Simulation summary

[PET-OMat-S+D3(BJ) (machine-learned potential)] GaB3N3P (space group Pmm2): formation energy = -0.4 eV per atom
[PBE+D3] HI2Rb3 (space group P4/mmm, #123): formation energy = -1.2 eV per atom
[PBE+D3] MgCu2N2 (space group P-3m1) (remark: doubtful: it includes the strain energy of another functional's geometry): formation energy = 0.2 eV per atom
[revPBE] lead metastannate (PbSnO3) (space group P4mm, #99) (remark: doubtful: it includes the strain energy of another functional's geometry): formation energy = -1.1 eV per atom
[MACE-MPA-0 (machine-learned potential)] GeO8SiZr2 (space group Cmm2, #35): formation energy = -2.8 eV per atom
[PBE] As2Au2In2PSb (space group Pmm2, #25): formation energy = 0.0 eV per atom
[PBE] PtSi2Ti (space group Pmmm, #47): formation energy = -0.6 eV per atom
[MACE-MPA-0 (machine-learned potential)] Ti4Cr4CN7 (space group Amm2): formation energy = -1.0 eV per atom